Simulation summary

With DFT-LDA, we obtain for polar orthorhombic Hf0.5Zr0.5O2 (space group 29) with a cation-site Te fraction of 6.25% (σ = 0, Hf15Zr15Te2O64 SQS (one configuration), monodomain, direction 1 = longest axis, direction 3 = +P defined from the fluorite structure) (remark: not checked against measurements) an e33 of -1.28 C m⁻², an e31 of -1.31 C m⁻², an e32 of -1.33 C m⁻², an e15 of -0.22 C m⁻² and an e24 of 0.68 C m⁻².
With r2SCAN+rVV10, we obtain for the reaction O-H* + Ru(PhEt)(Et-chd) → O-Ru(PhEt)(Et-chd·H)* (Ru(PhEt)(Et-chd) = (1-ethyl-1,4-cyclohexadiene)(ethylbenzene)ruthenium) at a full inhibitor layer of (dimethylamino)trimethylsilane (bound by SiMe3(NMe2) + H* → SiC3H9* + C2H7N; 2.8 per nm²), less one molecule per cell, on amorphous SiO2 surface with an OH density of 4.1 nm⁻² (surface cell area 1.45 nm²) (remark: an unconfirmed saddle; one patch of a glass that a learned potential made; the slab has a lower form) a Bader charge of the reacting O atom at the transition state of -1.55 e, a Bader charge of the reacting H atom at the transition state of 0.15 e, a Bader charge of the reacting Ru atom at the transition state of 0.72 e and a Bader charge of the reacting C atom at the transition state of -0.11 e.